Calculated properties

Within a mean-field microkinetic model on optB88-vdW//rev-vdW-DF2 (worse than guessing on published processes), ruthenium thermal ALD on the Ru(10-15) surface by alternating RuO4 and HCOOH pulses (doses: 10 Pa for 2 s then 100 Pa for 10 s, with 5 s purges) (remark: this model missed its lab check; every site acts as a step edge in the model; no growth of Ru, with solid RuO2 favoured; that may be false, as this functional puts deposition too far uphill; the precursor alone deposits more if its residues can form a compound) is found to have a net Ru growth per cycle at 400 °C of 0.031 atoms/nm².